Calculations on Rb₂SnCdI₆ (P4/m) with PBE yield a mean electron effective mass of 0.49 m_e.
With r2SCAN+D3(BJ), we obtain for Mo₂W₂S₄Se₃Te (Pm) (2/2 superlattice) a mean electron effective mass of 0.63 m_e.
With PBEsol, we obtain for ScInAlN3 (P3m1) a mean electron effective mass of 0.52 m_e.
Calculations on Cs2CdPbF6 (R-3m) (2 + 2 superlattice) with PBEsol yield a mean electron effective mass of 0.54 m_e.
With PBE, we obtain for ScGaO₃ (P6₃/mmc) a mean electron effective mass of 0.36 m_e.
With PBEsol, we obtain for TaO₂F (P4/mmm) (remark: doubtful) a mean electron effective mass of 0.51 m_e.
Calculations on hexagonal InGaO₃ (P6₃/mmc) with LDA yield a mean electron effective mass of 0.21 m_e.
Calculations on ordered Zr₀.₅Ti₀.₅O₂ (P2₁2₁2) with PBEsol yield a mean electron effective mass of 3.26 m_e.
With PW91, we obtain for ZnCdHg₂S₄ (Pm) (1/1 superlattice) a mean electron effective mass of 0.07 m_e.
Calculations on Al₃AsSb₂ (P3m1) with revPBE+D3(BJ) yield a mean electron effective mass of 0.09 m_e.
With r2SCAN, we obtain for Pb₂HfTiN₄ (Cm) (1/1 superlattice) a mean electron effective mass of 0.47 m_e.
Calculations on defect chalcopyrite CdAl2S4 (I-4) with PBE yield a mean electron effective mass of 0.26 m_e.
Calculations on Cu₂ScGaO₄ (P6̄m2) (2/2 superlattice) with PBEsol yield a mean electron effective mass of 0.59 m_e.
With LDA, we obtain for BaSrZnMoO₆ (F4̄3m) (1/1 superlattice) a mean electron effective mass of 1.45 m_e.
Calculations on KNaTaNbO₆ (R3) (1/1 superlattice) with BLYP yield a mean electron effective mass of 0.63 m_e.
Calculations on In₃GaSe₂S₂ (P3m1) with SCAN yield a mean electron effective mass of 0.14 m_e.